DFT results

LaCa2CP (P4mm, tetragonal)
functional: r²SCAN
formation energy: -0.62 eV per atom

NbV2TiO8 (Cmmm, orthorhombic)
functional: vdW-DF-cx
remark: doubtful: it includes the strain energy of another functional's geometry
formation energy: -2.76 eV per atom

TiSnBa2O6 (P4/mmm, tetragonal), under biaxial strain of +3% in the (001) plane
functional: PET-OMat-S (machine-learned potential)
energy relative to the unstrained cell: 20.36 meV/atom
mean in-plane stress, positive in tension: 7.403 GPa

AlGa6Sb7 (Imm2, orthorhombic), under 1.5 GPa
functional: r²SCAN
lattice constant a: 4.310 Å
lattice constant b: 30.14 Å
lattice constant c: 6.080 Å
density: 5.456 g/cm³
mean distance to the nearest neighbour: 2.634 Å
shortest distance from Al to its first shell of neighbours: 2.644 Å